- Ca$_{2}$BN$_{2}$Br (space group R$\bar{3}$m, no. 166): r2SCAN Bader partial charge averaged over Ca sites 1.55 e, Bader partial charge averaged over B sites 2.13 e, Bader partial charge averaged over N sites -2.21 e, Bader partial charge averaged over Br sites -0.82 e
- KLiScCl5 (space group C2/c): r²SCAN+rVV10 electron effective mass 3.00 m₀